Computed values

Calculations on an O atom (bonded to 2 In and 1 Ga; 3.44 Å from the defect) at an O vacancy (charge +2; the missing O was bonded to 4 In; nearest metals In at 2.0 Å, In at 2.2 Å, In at 2.3 Å, In at 3.0 Å and Ga at 3.2 Å) in In-Ga-O in the amorphous phase (In:Ga at. ratio 3:1) with r2SCAN meta-GGA (remark: such values missed their lab check; a learned potential made the glass) yield a ¹⁷O NMR quadrupolar coupling parameter C_Q of -4.02 MHz and an electric-field-gradient (EFG) asymmetry η of 0.56.